Calculated properties

formula, space group, functional, result
PtB5P7O26, P2, r2SCAN meta-GGA, volumetric mass density 3.31 g/cm3; signed distance to the hull of all other phases (positive above) 51 meV per atom; cohesive energy Ec 5.72 eV atom⁻¹
TaS, "R-3m, No. 166", r2SCAN meta-GGA, formation energy from the elements -0.9 eV atom⁻¹
Ti₂W, "P-3m1, No. 164", r2SCAN+rVV10, formation energy from the elements 0.0 eV atom⁻¹
Mg₃Rh₄Al (01-18) surface, "R-3m, No. 166", r2SCAN meta-GGA, electron work function 4.4 eV